rev-vdW-DF2//r²SCAN+rVV10 gives the reaction O-H* + AlEt3 → O-AlEt2* + C2H6 (AlEt3 = triethylaluminium) at a full inhibitor layer of (dimethylamino)trimethylsilane (bound by SiMe3(NMe2) + H* → SiC3H9* + C2H7N; 0.7 per nm²) on methylated amorphous SiO$_{2}$ as a model for SiOCH, with 2.8 Si–CH$_{3}$ nm⁻² and 1.4 OH nm⁻² (cell footprint 1.45 nm²) (remark: not checked against measurements; one patch of a glass that a learned potential made; the slab may have a lower form) a transition-state energy (relative to the separated reactants) of 0.57 eV, an activation barrier (from the adsorbed state) of 1.23 eV, a shift of the transition-state energy by the inhibitor (inhibited less uninhibited surface, each at its best site) of 1.25 eV, a reaction energy (from the separated reactants to the adsorbed products) of -1.57 eV and a reaction energy (from the separated reactants to the separated products) of -1.27 eV.

rev-vdW-DF2 gives θ-CuAl$_{2}$(001) slab with Al termination and a P(CH$_{3}$)$_{3}$ adsorbate layer (1.46 nm² of surface per periodic cell) a work function (0.7 per nm²) of 3.23 eV, a mean Bader charge per adsorbate (0.7 per nm²) of -0.10 e, a work function (1.4 per nm²) of 2.69 eV, a mean Bader charge per adsorbate (1.4 per nm²) of -0.13 e, a work function (2.1 per nm²) of 2.32 eV and a mean Bader charge per adsorbate (2.1 per nm²) of -0.16 e.

HSE06 at r²SCAN's lattice gives C on Si's site next to interstitial Cl in diamond cubic Si in Fd-3m (charge +1, C1 symmetry, local vibrational mode: the 3rd highest of 3) a harmonic wavenumber (64-site cell, one k-point) of 594 cm-1.

r²SCAN+rVV10 predicts that wurtzite AlN with In on 8.33% of the cation sites, with the dopants filling whole columns along c (stress-free, Al44In4N48 cell) has a longitudinal sound speed along c at open circuit of 10.35 km/s.